Calculated properties

one NH3 molecule on suspended monolayer 1H-MoS2 with a vacancy of one Mo atom and all six S atoms bonded to it, at the saddle point for passage through the sheet / r²SCAN+rVV10 (remark: the gas bonds to the opening on its way, and may stay there; the molecule can also react with the sheet) / COM distance from the sheet midplane 0.01 angstrom / lateral distance of the center of mass from the defect center 0.74 angstrom / acute angle between the line from the molecule's N to the mean of its H and the sheet's normal 90 degrees / net molecular charge (Bader) -0.11 e / minimum molecule–sheet distance d(N_mol–Mo_sheet) 2.29 angstrom / minimum molecule–sheet distance d(H_mol–Mo_sheet) 2.29 angstrom
one H2O molecule on suspended graphene containing a single-ring six-atom hole, fragments chemisorbed after dissociation / r²SCAN+rVV10 (remark: one such state, which may not be the lowest) / COM distance from the sheet midplane 0.00 angstrom / lateral distance of the center of mass from the defect center 1.48 angstrom / Bader charge of the molecule's atoms together -0.81 e / minimum molecule–sheet distance d(H_mol–C_sheet) 1.09 angstrom / minimum molecule–sheet distance d(O_mol–C_sheet) 1.47 angstrom / longest O-H distance between the molecule's formerly bonded atoms 2.507 Å